Compound, Space group, Theory, Shear modulus (Hill average) [GPa], Young's modulus (Hill average) [GPa], Highest zone-centre vibration of the computed cell [cm⁻¹], Energy of mixing from NaMgSb and KMgSb in the P4/nmm structure [meV/atom], Poisson's ratio (Hill average), Longitudinal speed of sound in a polycrystal [km/s]
ordered K0.75Na0.25MgSb, I4mm, PET-OMAD-S (machine-learned potential), 13.99, 35.08, 271.4, 6.457, 0.253, 3.571